Computed values

lanthanum gallate (001)/tin telluride (110) junction; r2SCAN+rVV10; work per unit area to separate the interface into two free surfaces: 0.614 J/m^2; smallest cross-interface atomic separation: 2.19 angstrom; interface dipole barrier: -0.245 eV
Imm2 Cu2SnTe3(101) on Pnma Ca3SiO(110); r2SCAN+rVV10 (remark: this method failed a lab check: work of separation); work per unit area to separate the interface into two free surfaces: 1.44 J/m^2
potassium telluride (110)/antimony selenide (100) junction; r2SCAN+rVV10; work per unit area to separate the interface into two free surfaces: 0.337 J/m^2; smallest cross-interface atomic separation: 3.05 angstrom; interface dipole barrier: -1.03 eV
Si$_{3}$Ge(110) [diamond structure (100)]/neodymium oxychloride (001) junction; r2SCAN+rVV10; work per unit area to separate the interface into two free surfaces: 0.507 J/m^2; smallest cross-interface atomic separation: 3.03 angstrom; interface dipole barrier: -0.378 eV
Zr$_{5}$Al$_{3}$C(10$\bar{1}$0)/strontium bismuth tantalate (100) junction, fit 2; r2SCAN+rVV10 (remark: this method failed a lab check: work of separation); work per unit area to separate the interface into two free surfaces: 3.76 J/m^2
copper monotelluride (001)/zinc oxide (10$\bar{1}$0) junction; r2SCAN+rVV10 (remark: this method failed a lab check: work of separation); work per unit area to separate the interface into two free surfaces: 0.469 J/m^2
P4/nmm SnO(001) on R-3m La2GeI2(0001); r2SCAN+rVV10; work per unit area to separate the interface into two free surfaces: 0.212 J/m^2; smallest cross-interface atomic separation: 4.05 angstrom; interface dipole barrier: -0.301 eV
Fm-3m ScSe(100) on I4/mmm Sr2TiO4(001), fit 2; r2SCAN+rVV10 (remark: this method failed a lab check: work of separation); work per unit area to separate the interface into two free surfaces: 0.851 J/m^2
titanium(10$\bar{1}$0)/CaGa$_{4}$O$_{7}$(100) junction; r2SCAN+rVV10 (remark: this method failed a lab check: work of separation); work per unit area to separate the interface into two free surfaces: 5.11 J/m^2
F-43m CdTe(110) on F-43m ZnS(110); r2SCAN+rVV10; work per unit area to separate the interface into two free surfaces: 0.264 J/m^2; smallest cross-interface atomic separation: 2.67 angstrom; interface dipole barrier: -0.321 eV
nickel antimonide (0001)/scandium vanadate (101) junction; r2SCAN+rVV10 (remark: this method failed a lab check: work of separation); work per unit area to separate the interface into two free surfaces: 1.46 J/m^2
tin(110)/Cu$_{2}$MgSiS$_{4}$(010) junction; r2SCAN+rVV10 (remark: this method failed a lab check: work of separation); work per unit area to separate the interface into two free surfaces: 0.460 J/m^2
Fm-3m TiN(100) on Fm-3m Cu(110), fit 3; r2SCAN+rVV10; work per unit area to separate the interface into two free surfaces: 1.87 J/m^2; smallest cross-interface atomic separation: 1.96 angstrom; V$_{CPD}$: -1.68 eV
AlGa$_{3}$N$_{4}$(010) [wurtzite (11-20)]/silver aluminum sulfide (103) junction; r2SCAN+rVV10; work per unit area to separate the interface into two free surfaces: 1.42 J/m^2; smallest cross-interface atomic separation: 1.86 angstrom; interface dipole barrier: -1.26 eV
silver(111)/Pd$_{4}$Se(110) junction; r2SCAN+rVV10; work per unit area to separate the interface into two free surfaces: 2.60 J/m^2; smallest cross-interface atomic separation: 2.59 angstrom; V$_{CPD}$: -0.140 eV
P-3m1 Sb2Te(0001) on P21/m In6S7(100); r2SCAN+rVV10 (remark: this method failed a lab check: work of separation); work per unit area to separate the interface into two free surfaces: 0.266 J/m^2